Compound; Symmetry; Case; Theory; Result
Mg2Zn3Se2Te3; R3m; (11-20) surface, 6.4 Å film; LDA; electron affinity 3.61 eV
RhCu2; P-3m1; Co substituting for Rh, 1 in 9; LDA; "density of states within about 0.4 eV of the Fermi level 0.796 states/eV per atom; spin polarisation near the Fermi level -10.51 %; net spin moment of the cell 1.991 μB; largest spin moment on one atom 1.420 μB"